{"compound": "LaLuSe3", "space_group": "P21/m", "method": "HSE06@PBE", "calculated minimum vertical band gap [eV]": 2.279}
{"compound": "SnZnSSe", "space_group": "P-6m2", "method": "rev-vdW-DF2", "calculated minimum vertical band gap [eV]": 1.469}
{"compound": "ordered Si0.25Ge0.75O2", "space_group": "Immm", "method": "r²SCAN+D3(BJ)", "calculated minimum vertical band gap [eV]": 2.968}
{"compound": "HgZnSTe", "space_group": "P3m1", "system": "+1.5% biaxial strain in the (0001) plane", "method": "HSE06 hybrid DFT", "calculated minimum vertical band gap [eV]": 0.602}
{"compound": "GeSi2", "space_group": "Cm", "system": "uniaxial strain ∥ [100]: +2%", "method": "DFT-LDA", "calculated minimum vertical band gap [eV]": 0.297}
{"compound": "HfSSe", "system": "nanosheet, biaxial strain ε∥ = +1.5%", "method": "rSCAN", "calculated minimum vertical band gap [eV]": 1.996}
{"compound": "NaYAsBr", "space_group": "R3m", "system": "at 6 gigapascals", "method": "LDA (VWN)", "calculated minimum vertical band gap [eV]": 1.744}
{"compound": "Ga6As3PSb2", "space_group": "P1", "method": "HSE06@PBE", "calculated minimum vertical band gap [eV]": 0.949}
{"compound": "TiGeO4", "space_group": "Cmmm", "system": "+1.6% biaxial strain in the (001) plane, other dimensions held", "method": "GW (G₀W₀@PBE)", "calculated minimum vertical band gap [eV]": 2.702}
{"compound": "HfSiC2", "space_group": "P3m1", "system": "-1.5% biaxial strain in the (11-20) plane, other dimensions held", "method": "DFT (PBE)", "calculated minimum vertical band gap [eV]": 0.943}
{"compound": "Ca2SbPO6", "space_group": "Fm-3m", "method": "DFT (PBE)", "calculated minimum vertical band gap [eV]": 3.155}
{"compound": "Sn3N4 (tin nitride)", "space_group": "I-43d", "system": "at 15 gigapascals", "method": "HSE06@PBE", "calculated minimum vertical band gap [eV]": 2.037, "measured": "Sn3N4 (γ, spinel, Fd-3m) at ambient pressure: band gap 1.6 eV (direct, approximate)"}
{"compound": "Na2Ge2Se5", "space_group": "Cmcm", "method": "HSE06 hybrid DFT", "calculated minimum vertical band gap [eV]": 2.696}
{"compound": "ordered AlP0.75As0.25", "space_group": "R3m", "system": "[0001]–[11-20] shear strain: +1.5%", "method": "PBE+D3(BJ)", "calculated minimum vertical band gap [eV]": 2.216}
{"compound": "NaMgBO3", "space_group": "C2/c", "method": "PBE0@PBE", "calculated minimum vertical band gap [eV]": 6.379}
{"compound": "rock-salt NaBr", "space_group": "Fm-3m", "method": "PBE+D3(BJ)", "calculated minimum vertical band gap [eV]": 4.257, "measured": "band gap 7.4 eV"}